Q: What does r2SCAN+SOC give for GaAl3P2Bi2 [R3m, #160] ((0001) plane strained biaxially by +1.5%, remaining dimensions unchanged)?
A: The strain energy is 4.948 meV per atom and the direction-averaged in-plane stress σ_ip (positive for tension) is 1.972 GPa.

Task: estimate the AM05 result for ZrPdAuSn [F-43m, #216].
Answer: volume per atom 18.4 Å³/atom